First-principles data

- Ca12SiGe3O4 (space group Pmm2): PBE+D3(BJ) formation energy per atom -1.6 eV per atom
- Ru2B3 (space group P63/mmc, no. 194): GGA-PBE N(E) within ~0.4 eV of E_F 0.218 states/eV per atom